InGa4Bi (F-43m, No. 216); MACE-MPA-0 (machine-learned potential); C11 41.88 GPa; C12 42.09 GPa; C44 3.46 GPa
ScInTe3 (Cmc21, No. 36), nanosheet, layer count 1; r2SCAN+rVV10; energy of cleavage 0.26 J m-2
Pu2ZnGa3 (R-3m, No. 166); TM (remark: doubtful: it includes the strain energy of another functional's geometry); enthalpy of mixing ΔH_mix from the Fd-3m end members PuZn2 and PuGa2 -22.94 meV per atom
CuSbSnS4 (Imma, No. 74), substitutional P impurity at the Sb site (P_{Sb}), substituted fraction x = 1/4; r²SCAN (remark: doubtful: this method may have relaxed the cell to another structure than the given one); average DOS within approximately ±0.4 eV of the Fermi level 0.180 states/eV per atom
Mn2Ni4Zn3 (100) surface (C2/m, No. 12), slab thickness = 11.2 Å; PET-OMat-S (machine-learned potential); γ_surf 1.79 J m-2
La2Ni2AsP (P-6m2, No. 187); r²SCAN; lattice parameter along the a axis 4.084 angstrom; cell parameter along the c axis 8.229 angstrom; crystallographic density Dx 6.999 g cm⁻³; ⟨dNN⟩ 2.605 angstrom; shortest interatomic distance 2.358 angstrom
SrRuFeO6 (P312), (11-20) surface, 5.0 Å film; r2SCAN+rVV10; largest single-site spin moment (m_max) 2.911 μ_B
FeGa3 (P42/mnm), Cu substituting for Fe, 1 in 8; r2SCAN+rVV10 (remark: doubtful); net spin magnetic moment per cell 2.999 μ_B; largest single-site spin moment (m_max) 0.945 μ_B